DFT results

- GaTi4N3 (P63/mmc): r2SCAN meta-GGA electrons per atom (filled shells, Ga 4s) 1.2, band centre from the Fermi level (filled shells, Ga 4s) -6.38 eV, electrons per atom (filled shells, Ga 4p) 2.3, band centre from the Fermi level (filled shells, Ga 4p) -3.05 eV, electrons per atom (filled shells, Ti 3d) 2.6, band centre from the Fermi level (filled shells, Ti 3d) -3.29 eV
- Ba3CeCrS6 (R-3c, No. 167): r2SCAN+rVV10 electrons per atom (filled shells, Ba 5p) 6.0, band centre from the valence band top (filled shells, Ba 5p) -13.61 eV, electrons per atom (filled shells, Ce 5d) 1.9, electrons per atom (filled shells, Ce 4f) 1.2, band centre from the valence band top (filled shells, Ce 4f) -0.37 eV, electrons per atom (filled shells, Cr 3d) 4.7